When a Ga atom (neighbours O at 1.90, 1.91, 1.92, 1.94 and 2.16 Å; nearest metal Zn at 2.75 Å; 4.41 Å from the defect) at an O vacancy (charge +1; the missing O was bonded to 1 Ga and 3 Zn; nearest metals Ga at 1.7 Å, Zn at 2.0 Å, Zn at 2.6 Å, Zn at 2.8 Å and Ga at 3.2 Å) in amorphous Ga-Zn-O with Ga:Zn = 1:5 is calculated with r2SCAN meta-GGA (remark: a learned potential made the glass; this form is never the stable one in HSE06), the net s spin on the atom (in its PAW sphere) is 0.001 electrons, the net p spin on the atom (in its PAW sphere) is 0.002 electrons and the net d spin on the atom (in its PAW sphere) is 0.001 electrons. When a Zn atom (neighbours O at 1.89, 1.92 and 2.05 Å; nearest metal Ga at 2.87 Å; 2.05 Å from the defect) at an O vacancy with one H 2.5 Å away (charge 0; as H on metal; the missing O was bonded to 1 In, 1 Ga and 2 Zn; the metals nearest to the vacant site are Ga at 1.8 Å, Zn at 2.1 Å, In at 2.4 Å, Zn at 2.5 Å and Ga at 3.3 Å) in In-Ga-Zn oxide (amorphous, 1:1:4 metal atomic ratio) is calculated with LAK on r2SCAN geometries (remark: a learned potential made the glass; this form is never the stable one in HSE06), the net s spin on the atom (in its PAW sphere) is 0.011 electrons, the net p spin on the atom (in its PAW sphere) is 0.032 electrons and the net d spin on the atom (in its PAW sphere) is 0.017 electrons. When a Ga atom (neighbours O at 1.84, 1.84, 1.88 and 2.11 Å; H at 1.90 Å; nearest metal Zn at 2.94 Å; 1.9 Å from the defect) at an O vacancy holding one H (charge 0; as H on metal; the missing O was bonded to 1 In, 1 Ga and 2 Zn; nearest metals In at 1.6 Å, Zn at 2.3 Å, Zn at 2.4 Å, Ga at 2.4 Å and Ga at 3.5 Å) in In-Ga-Zn oxide (amorphous, 1:1:2 metal atomic ratio) is calculated with LAK on r2SCAN geometries (remark: a learned potential made the glass; this form is never the stable one in HSE06), the net s spin on the atom (in its PAW sphere) is 0.005 electrons, the net p spin on the atom (in its PAW sphere) is 0.014 electrons and the net d spin on the atom (in its PAW sphere) is 0.009 electrons. We ran LAK on r2SCAN geometries on an H atom (neighbours Ga at 1.73 Å (which has 3 O), In at 1.91 Å (3 O); nearest O at 2.58 and 2.66 Å) at an O vacancy holding one H (charge 0; as H on metal; the missing O was bonded to 2 In and 1 Ga; nearest metals In at 1.7 Å, Ga at 2.0 Å, In at 2.2 Å, Zn at 3.8 Å and In at 3.9 Å) in In-Ga-Zn oxide (amorphous, 2:1:1 metal atomic ratio) (remark: a learned potential made the glass; it may ionize in a larger cell; this form is never the stable one in HSE06) and found that its net s spin on the atom (in its PAW sphere) is 0.056 electrons. When a Zn atom (neighbours O at 1.90, 1.96 and 2.09 Å; nearest metal Ga at 2.57 Å; 1.41 Å from the defect) at an O vacancy (charge +1; the missing O was bonded to 2 Ga and 1 Zn; nearest metals Zn at 1.4 Å, Ga at 2.1 Å, Ga at 2.5 Å, Ga at 2.7 Å and Ga at 3.3 Å) in amorphous Ga-Zn-O with Ga:Zn = 1:2 is calculated with HSE06 on r2SCAN geometries (remark: a learned potential made the glass; this form is never the stable one in HSE06), the net s spin on the atom (in its PAW sphere) is 0.029 electrons, the net p spin on the atom (in its PAW sphere) is 0.037 electrons and the net d spin on the atom (in its PAW sphere) is 0.029 electrons. We ran HSE06 on r2SCAN geometries on an O atom (neighbours In at 2.06 Å (which has 4 O), In at 2.09 Å (6 O), Zn at 2.14 Å (5 O); 3.47 Å from the defect) at an O vacancy with one H 3.0 Å away (charge 0; as H on metal; the missing O was bonded to 1 In, 1 Ga and 1 Zn; the metals nearest to the vacant site are Zn at 1.7 Å, In at 2.1 Å, Ga at 2.5 Å, Zn at 3.2 Å and Zn at 3.5 Å) in InGaZnO<sub>4</sub> (amorphous, quench rate = 270 K/ps) (remark: a learned potential made the glass; this form is never the stable one in HSE06) and found that its net s spin on the atom (in its PAW sphere) is 0.009 electrons and its net p spin on the atom (in its PAW sphere) is 0.119 electrons. When an O atom (neighbours Ga at 1.85 Å (which has 3 O), Ga at 1.92 Å (5 O), In at 2.30 Å (5 O); 2.5 Å from the defect) at an O vacancy with one H 2.3 Å away (charge 0; as H on metal; the missing O was bonded to 2 In and 1 Ga; the metals nearest to the vacant site are Ga at 1.7 Å, In at 1.8 Å, In at 2.5 Å, Ga at 2.9 Å and Zn at 3.1 Å) in amorphous In-Ga-Zn oxide (In:Ga:Zn = 2:3:1) is calculated with HSE06 on r2SCAN geometries (remark: a learned potential made the glass; this form is never the stable one in HSE06), the net s spin on the atom (in its PAW sphere) is 0.004 electrons and the net p spin on the atom (in its PAW sphere) is 0.030 electrons. When an In atom (neighbours O at 2.11, 2.14, 2.15, 2.17 and 2.21 Å; nearest metal In at 3.14 Å; 5.03 Å from the defect) at an O vacancy holding one H (charge 0; as H on metal; the missing O was bonded to 1 In and 3 Zn; nearest metals Zn at 2.0 Å, Zn at 2.0 Å, In at 2.2 Å, Zn at 2.8 Å and In at 3.0 Å) in In-Ga-Zn oxide (amorphous, 3:1:1 metal atomic ratio) is calculated with HSE06 on r2SCAN geometries (remark: a learned potential made the glass; it may ionize in a larger cell; this form is never the stable one in HSE06), the net s spin on the atom (in its PAW sphere) is 0.004 electrons, the net p spin on the atom (in its PAW sphere) is 0.002 electrons and the net d spin on the atom (in its PAW sphere) is 0.001 electrons. We ran r2SCAN meta-GGA on an O atom (neighbours Ga at 1.97 Å (which has 6 O), In at 2.10 Å (5 O), In at 2.11 Å (4 O); 3.18 Å from the defect) at an O vacancy with one H 3.1 Å away (charge 0; as H on metal; the missing O was bonded to 1 In, 1 Ga and 2 Zn; the metals nearest to the vacant site are Zn at 1.9 Å, In at 2.2 Å, In at 2.4 Å, Ga at 2.7 Å and Ga at 3.4 Å) in amorphous In-Ga-Zn oxide (In:Ga:Zn = 4:2:3) (remark: a learned potential made the glass; it may ionize in a larger cell; this form is never the stable one in HSE06) and found that its net s spin on the atom (in its PAW sphere) is 0.007 electrons and its net p spin on the atom (in its PAW sphere) is 0.048 electrons. When a Ga atom (neighbours O at 1.79, 1.81, 1.85 and 1.86 Å; nearest metal Ga at 3.16 Å; 2.74 Å from the defect) at an O vacancy holding one H (charge 0; as H on metal; the missing O was bonded to 3 Ga; nearest metals Ga at 1.6 Å, Ga at 2.2 Å, Ga at 2.6 Å, Ga at 2.8 Å and Ga at 3.1 Å) in amorphous In-Ga-O with In:Ga = 1:2 is calculated with LAK on r2SCAN geometries (remark: a learned potential made the glass; this form is never the stable one in HSE06), the net s spin on the atom (in its PAW sphere) is -0.002 electrons, the net p spin on the atom (in its PAW sphere) is -0.003 electrons and the net d spin on the atom (in its PAW sphere) is 0.000 electrons. We ran HSE06 on r2SCAN geometries on an H atom (neighbours Zn at 1.63 Å (which has 2 O), Zn at 1.69 Å (3 O); nearest O at 2.59 and 2.66 Å) at an O vacancy holding one H (charge 0; as H on metal; the missing O was bonded to 1 Ga and 3 Zn; nearest metals Zn at 1.6 Å, Ga at 1.8 Å, Zn at 2.2 Å, Zn at 2.7 Å and Zn at 3.5 Å) in In-Ga-Zn oxide (amorphous, 1:3:6 metal atomic ratio) (remark: a learned potential made the glass; this form is never the stable one in HSE06) and found that its net s spin on the atom (in its PAW sphere) is 0.038 electrons. When a Ga atom (neighbours O at 1.87, 1.88, 1.93, 1.94 and 2.11 Å; nearest metal Ga at 2.85 Å; 3.89 Å from the defect) at an O vacancy holding one H (charge 0; as H on metal; the missing O was bonded to 3 Ga; nearest metals Ga at 1.6 Å, Ga at 1.8 Å, Ga at 2.3 Å, Ga at 3.3 Å and Ga at 3.7 Å) in amorphous Ga<sub>2</sub>O<sub>3</sub> is calculated with HSE06 on r2SCAN geometries (remark: a learned potential made the glass; this form is never the stable one in HSE06), the net s spin on the atom (in its PAW sphere) is 0.002 electrons, the net p spin on the atom (in its PAW sphere) is 0.002 electrons and the net d spin on the atom (in its PAW sphere) is 0.001 electrons.